Crystal  Symmetry  Theory  Remark  Net moment [μB per atom]
MgIr2Si2  I4/mmm  GGA-PBEsol  -  0.00
In2AsP3O12  P63  r2SCAN meta-GGA  -  0.00
CsScI3  P63/mmc  vdW-DF-cx  -  0.00
B32 LiCd  -  r2SCAN meta-GGA  -  0.00
CsLaMo2O8  P4/nnc  r2SCAN meta-GGA  -  0.00
Pr4Pt16B3  Pmm2  r²SCAN+rVV10  4f moments left out  0.00
NiTa2S5  Cmcm  GGA-PBE  -  0.00
Li2MnF4  I4/mmm  r²SCAN+U  -  0.00
bertrandite Be4Si2O7(OH)2  -  r²SCAN+rVV10  -  0.00
Hf2TiSb3  R-3m  r²SCAN+rVV10  -  0.00
A15 Nb3Te  -  r2SCAN meta-GGA  -  0.00
YInGe2O7  C2  HSE06 hybrid DFT  -  0.00
Li5NCl2  P-6m2  r2SCAN meta-GGA  -  0.00
PdAl2S4  I4/m  r²SCAN+rVV10  -  0.00
SiBCP  R3m  r2SCAN meta-GGA  -  0.00
ScCuZn2  Fm-3m  r2SCAN meta-GGA  -  0.00